Simulation summary

Measurements on Nb3Sb (Pm-3n) find a band gap of 0 eV (A15, a metal, no gap). r²SCAN gives A15 Nb3Sb a computed electronic band gap of 0.00 eV.